AlHO4Si phase Egg, at 300 K by r2SCAN meta-GGA => frequency at which the normalised accumulated lattice thermal conductivity reaches 50% 135 1/cm, frequency at which the normalised accumulated lattice thermal conductivity reaches 90% 355 1/cm
AgAl2O6P (C2/c) by r2SCAN meta-GGA (remark: has imaginary modes; without LO-TO splitting) => highest phonon wavenumber at q = 0 (without LO–TO splitting) 1133 1/cm